Computed values

Compound	Symmetry	Method	Electronic density of states near the Fermi level (within about 0.4 eV) [states/eV per atom]
CuLa₂Si₂	C2/m, #12	AM05	0.643